According to r²SCAN ΔSCF on r²SCAN+rVV10 geometries, a Si atom (bonded to 3 O and C, and to O of the surface) of intact adsorbed Si(nPr)(OMe)3 on dried amorphous SiO$_2$ substrate with exposed, strained silicon sites and 1.4 × 10¹⁴ free OH groups per cm² (at a coverage of 0.69/nm²) (remark: not checked against measurements; one small patch, and a learned potential made the glass; the surface is metastable, as it has a lower form) has a core-level Si 2p3/2 binding-energy shift (relative to Si bonded to 3 O and C in gaseous Si(nPr)(OMe)3) of 1.52 eV, an initial-state part of the Si 2p3/2 shift (relative to Si bonded to 3 O and C in gaseous Si(nPr)(OMe)3) of 2.41 eV and a final-state (screening) part of the Si 2p3/2 shift (relative to Si bonded to 3 O and C in gaseous Si(nPr)(OMe)3) of -0.89 eV.